Simulation summary

When NH2CH2CH2N adsorbed on Al/Ni-terminated NiAl(110) is calculated with rev-vdW-DF2, the shortest bond from adsorbate N to surface Al is 1.96 Å, the shortest bond from adsorbate N to surface Ni is 2.01 Å, the longest N-C bond length within the adsorbate is 1.49 Å and the C-C bond length within the adsorbate is 1.52 Å. When a free-standing (01-12)-cut membrane of corundum-structured Al2O3 (R-3c) comprising 6 cationic layers (indices in the a, b, c = 4.8, 4.8, 13.0 Å setting, adsorbate-free) is calculated with r²SCAN+rVV10 (remark: the same calculation in HSE06 missed its lab check; the k-mesh can miss a band edge), the ionisation energy (from the bulk band edge, mean of both faces) is 7.24 eV. When the Σ11 (113)[1-10] symmetric tilt grain boundary in fcc Cu (pulled along its normal at 0 K with the lateral lattice held, 22-site bicrystal 2.5 Å across at its narrowest with boundaries 12 Å apart, 450 eV cutoff, strain counted from the clean bicrystal's length, tension positive) is calculated with DFT-PBEsol, the normal stress (at 0% strain) is -0.5 GPa, the normal stress (at 3% strain) is 5.8 GPa, the normal stress (at 6% strain) is 10.7 GPa, the normal stress (at 9% strain) is 14.9 GPa, the normal stress (at 12% strain) is 18.3 GPa and the normal stress (at 15% strain) is 20.6 GPa. When the dipolar dissociation (DD) channel e⁻ + TaCl4Br → Cl⁻ + [TaCl3Br]⁺ + e⁻ (gas phase) is calculated with PBE0-D3(BJ)//ωB97X-D3(BJ) (remark: not checked against measurements), the thermochemical threshold energy at 0 K is 7.16 eV. When the reaction Ni(iPr-amd)2(g) + 6 SiH2Cl2(g) → NiSi2(s) + 2 CH3CH(CH3)NC(CH3)NC(CH3)CH3(g) + 4 SiHCl3(g) + 5 H2(g) (iPr-amd: N,N'-diisopropylacetamidinate) is calculated with rev-vdW-DF2 (remark: this method missed its lab check, putting depositions too far uphill), the electronic reaction energy is -0.78 eV, the reaction free energy with each gas at 1 bar (200 °C) is -3.63 eV, the reaction free energy with each gas at 1 bar (300 °C) is -4.12 eV and the reaction free energy with each gas at 1 bar (400 °C) is -4.62 eV. When an O atom (bonded to 3 In and 1 Zn; 3.32 Å from the defect) at interstitial H (charge -1; as H on metal; nearest metals In at 1.9 Å, Zn at 1.9 Å, Zn at 2.4 Å, In at 2.5 Å and Ga at 3.2 Å) in amorphous InGaZnO_x (In/Ga/Zn molar ratio 5/1/6) is calculated with LAK on r²SCAN geometries (remark: such values missed their lab check; a learned potential made the glass; usually not the lowest form at this charge), the quadrupole coupling C_Q of ¹⁷O is 1.63 MHz. When a C atom (bonded to N and 2 C; 4.2 Å above the adsorbate-free surface's top heavy atom) of intact adsorbed benzotriazole on bare TiN(100) surface (coverage = 0.86/nm2) is calculated with r²SCAN ΔSCF on r²SCAN+rVV10 geometries (remark: not checked against measurements; the hole is probably overscreened in this small cell; a charge-transfer final state, so the main line may lie higher), the core-level C 1s binding-energy shift (relative to C bonded to N and 2 C in gaseous benzotriazole, 1.36, 1.39 and 1.41 Å from its heavy neighbours, after adding the adsorbate-free surface's work function) is -2.58 eV and the final-state (screening) part of the C 1s shift (relative to C bonded to N and 2 C in gaseous benzotriazole, 1.36, 1.39 and 1.41 Å from its heavy neighbours, after adding the adsorbate-free surface's work function) is -2.48 eV. When the conversion of Ta(CH3)(NH)Cl2* + H* to Ta(NH)Cl2* + CH4* on the N termination of ε-TaN(10-11) is calculated with RPBE//rev-vdW-DF2 (remark: the barrier may be far too high, as the path may not begin at the reactant's lowest pose), the activation barrier from the separately adsorbed reactants is 1.50 eV.